First-principles data

excess sulfur atom in a-W₂N, in one cell, at the highest saddle of the easiest endless path, with nearby atoms W 2.28, W 2.28, W 2.32, W 2.36, N 2.40, N 2.58, W 2.86 Å away, without zero-point energy; RPBE on rescaled r2SCAN geometries (remark: not checked against measurements; a most stable site has a host atom moved to another place, and a lower one may have been missed; an unconverged hop may be higher; for H in metallic glasses such barriers are mostly above the measured ones; a learned potential made the glass); diffusion energy barrier 3.11 eV
excess fluorine atom in a-TaC, in one cell, at the highest saddle of the easiest endless path, with nearby atoms Ta 1.97, Ta 2.12, C 2.15 Å away, without zero-point energy; DFT (r2SCAN) (remark: not checked against measurements; a site's energy may be too low, if the glass itself settled; a most stable site has a host atom moved to another place, and a lower one may have been missed; an unconverged hop may be higher; for H in metallic glasses such barriers are mostly above the measured ones; a learned potential made the glass); diffusion energy barrier 3.73 eV
excess helium atom in a-Ta₃₆Si₁₄N₅₀, mean over cells, without zero-point energy; DFT (r2SCAN) (remark: not checked against measurements; a cell of the glass isn't fully settled; the settled glass's own saddles weren't calculated, which makes the barrier unsure; the glass itself settled at a site, which makes this unsure; a most stable site has a host atom moved to another place, and a lower one may have been missed; for H in metallic glasses such barriers are mostly above the measured ones; a learned potential made the glass); diffusion energy barrier 2.61 eV